formula	symmetry	case	method	remark	result
Sc4Bi2AsTe	Cmmm	-	PET-MAD-S 1.6 (machine-learned potential)	-	formation energy -1.17 eV/atom
LuSc3N4	P-6m2	-	WC	doubtful: it includes the strain energy of another functional's geometry	formation energy -1.88 eV/atom
double perovskite dicesium sodium yttrium hexachloride	-	-	GW (G0W0 from r2SCAN)	-	calculated band gap 8.20 eV
CdHgSe2	Cm	+0.75% biaxial strain in the (001) plane	DFT-PBEsol	-	energy relative to the unstrained cell 0.547 meV/atom; mean in-plane stress, positive in tension 0.416 GPa
LaIr2SiAs	I4mm	-	DFT-r2SCAN	-	resistivity at 300 K 35.2 μΩ cm
La3YO	Pm-3m	-	WC	doubtful	density of states within about 0.2 eV of the Fermi level 0.837 states/eV per atom
Cd2Ge2AsP3	C2	uniaxial [100] strain of +1%	vdW-DF-cx	-	energy relative to the unstrained cell 0.521 meV/atom; uniaxial stress, positive in tension 0.714 GPa
NaInS2	C2	-	TASK	-	hole mass (harmonic mean over directions) 1.042 m_e
K2ZnO2	I4/mmm	-	DD-r2SCANH	-	calculated smallest direct gap 5.156 eV
KTlSn2Br6	R3	-	DFT-PBEsol	-	density 4.414 g/cm³; mean distance to the nearest neighbour 2.968 Å; lattice constant a 7.926 Å; lattice constant c 19.92 Å; mean distance from Tl to its 6 nearest neighbours 3.313 Å; mean distance from K to its 6 nearest neighbours 3.332 Å
WRh5Al4	P4/mmm	-	DFT-PBEsol	-	density of states within about 0.2 eV of the Fermi level 0.295 states/eV per atom; shear modulus (Hill average) 127.5 GPa; Young's modulus (Hill average) 323.8 GPa; elastic constant C11 415.0 GPa; elastic constant C12 125.9 GPa; elastic constant C13 170.0 GPa
InSbS3	Cmc21	-	r2SCAN+D3(BJ)	-	electron effective mass 0.36 m_e
Cu5As	Cmmm	-	DFT-HSE06	-	formation energy -0.02 eV/atom
BaHfSb2	C2/m	-	DFT-r2SCAN	-	density of states within about 0.4 eV of the Fermi level 0.200 states/eV per atom; highest zone-centre vibration of the computed cell 143.9 cm⁻¹
CaCu2SiAs	I4mm	-	DFT-PBEsol	-	lowest optical phonon at the zone centre (negative if imaginary) 77.37 cm⁻¹; resistivity from phonons at 300 K (in the basal plane) 11.57 μΩ cm; resistivity from phonons at 300 K (along c) 14.17 μΩ cm; electron-phonon coupling constant λ 0.219; electrons' mean free path at 300 K 15.73 nm
ordered Si0.5Ge0.375Sn0.125	R3m	-	rev-vdW-DF2	-	density of states within about 0.2 eV of the Fermi level 0.081 states/eV per atom
NbTa2Mo	Fm-3m	on the lattice of NbW2Mo	DFT-PBEsol	-	density of states within about 0.2 eV of the Fermi level 0.987 states/eV per atom; mean Fermi velocity 6.444 10⁵ m/s; Drude plasma energy (mean over directions) 9.067 eV; resistivity times mean free path, ρλ (mean over directions) 4.674 10⁻¹⁶ Ω m²
CuAlTe2	I-42d	-2.4% biaxial strain in the (001) plane	PBEsol+D3	-	energy relative to the unstrained cell 5.907 meV/atom; mean in-plane stress, positive in tension -1.729 GPa
KCuCl2	I-42d	-	rev-vdW-DF2	doubtful: it relaxed to a cell whose proportions differ from the given one's by over 8%	lowest optical phonon at the zone centre (negative if imaginary) 51.75 cm⁻¹
Ca2AlSi	Amm2	on the lattice of Ca2GaSi	DFT-r2SCAN	-	density of states within about 0.2 eV of the Fermi level 0.297 states/eV per atom; mean Fermi velocity 4.429 10⁵ m/s; Drude plasma energy (mean over directions) 2.587 eV; resistivity times mean free path, ρλ (mean over directions) 36.10 10⁻¹⁶ Ω m²
Ba2Ta2O7	C2/m	-	DFT-HSE06	-	calculated band gap 5.82 eV
RuAl2	I4/mmm	-	PBEsol+DMFT	-	largest lasting moment of a d shell in the paramagnet 0.000 μB; largest instantaneous moment of a d shell 1.383 μB; mass enhancement of the quasiparticles 1.099
Rb2MgCl4	I4/mmm	-	LDA+U	-	mean electronic relative permittivity 2.663; long-wavelength refractive index (mean over directions) 1.632; birefringence (extraordinary less ordinary index) -0.013
alpha-Bi2SeO5	Aem2	-0.8% biaxial strain in the (100) plane	RS-DDH	-	calculated smallest direct gap 4.514 eV